Simulation summary

crystal; space group; system; method; IE (semilocal DFT) [eV]; electron affinity (semilocal DFT) [eV]
ZnVO3F; Pca21; (100) surface; r2SCAN+rVV10; 8.51; 6.01